CdZn₂O₃ (space group No. 44), under biaxial strain of +0.75% in the (001) plane / PBE / theoretical direct band gap 0.171 eV
titanium monosilicide (TiSi) (space group No. 65) / LDA / lowest zone-center optical phonon frequency (negative if imaginary) 149.5 cm^-1
LiH (space group Fm-3m), +2% biaxial strain in the (001) plane / GW (G0W0 from PBE) / theoretical direct band gap 4.819 eV
TiHfCN (space group No. 123), under biaxial strain of +1.5% in the (001) plane / PBE / out-of-plane strain ε⊥ for the (001) orientation -0.585 %
CuGeSb₂S₅ (space group No. 156), under biaxial strain of +0.5% in the (0001) plane / LDA / atomic volume 19.5 Å³/atom
Sb₂GaP₂As (space group No. 8) / PBE (remark: doubtful: the gap is so narrow that the bands may be inverted) / harmonic mean of the directional hole effective masses 0.339 m₀
Ba₃TiO₅ (space group No. 140) / rigid-ion Morse (force field) / atomic volume 18.0 Å³/atom
Ta₂NS (space group No. 38), uniaxially strained by -2.4% along [010] / PBEsol / theoretical band-gap energy 0.00 eV
2H-SiGe / r²SCAN+SOC (remark: doubtful: it includes the strain energy of another functional's geometry) / enthalpy of formation 0.03 eV per atom
bismuth orthovanadate (BiVO₄) (space group No. 115), P = 10 GPa / PBE / theoretical band-gap energy 0.00 eV
Eu₂ZnAl₃ (space group No. 166) / LDA / magnetization M 2.31 μ_B/atom
sodium chromium oxide (NaCrO₂) (space group No. 12), uniaxially strained by +1.5% along [001] / PBEsol / effective mass of electrons 1.56 m₀